Q: What does HSE06 (VASP, on a learned potential's structure, mesh: 2) give for Si hopping along O-Si⁴⁺-O at a rough Si(001)/SiO2 interface (around 8: Si-O-Si 128° and 133°)?
A: The formation energy with respect to the atom in crystalline silicon is 5.05 eV.

Q: What does r²SCAN (VASP, on a learned potential's structure) give for P hopping along Si²⁺-O-Si³⁺ at a Si(110)/SiO2 interface, model A (across 30: Si-O-Si 151°)?
A: The formation energy with respect to the atom in crystalline silicon is 4.24 eV.

Task: estimate the HSE06 (CP2K, on relaxed structures) result for As hopping along Si³⁺-O-Si⁴⁺ at a rough Si(001)/SiO2 interface (across 24: Si-O-Si 152°).
Answer: formation energy with respect to the atom in crystalline silicon 4.37 eV